Simulation summary

crystal; case; method; remark; IAO partial charge on Ge in the ground state [e]
GeO2 on Ge(110); "Ge atom (bonded to 3 Ge at 2.48 to 2.50 Å; 0.0 Å from the defect's centre; 0.5 Å into the Ge from the interface) at a Ge dangling bond (backed by three Ge) (charge -1; 0.5 Å into the Ge from the interface) in a stack"; HSE06 hybrid DFT; one small model of the interface; -0.09